Simulation summary

Calculations on Ga$_2$MgSe$_2$S$_2$ in No. 166 with r²SCAN + spin-orbit coupling yield a undoped Seebeck coefficient with scattering by density of states (900 K) of -976 μV/K.
With r²SCAN + spin-orbit coupling, we obtain for Bi$_2$CaO$_5$ in No. 63 (remark: The undoped crystal's own electrons and holes change the coefficient by 10 μV/K or more up to 10²¹ per cm³ at 300 K, up to 10²¹ at 600 K and up to 10²¹ at 900 K, and the second set's often at heavier doping and lower temperature too. Those values, of which some even have their sign reversed, hang on the overlap, and on giving electrons and holes the same relaxation time. r2SCAN can close a real gap. HSE06 gives these bands no gap) a undoped Seebeck coefficient with scattering by density of states (300 K) of 3 μV/K.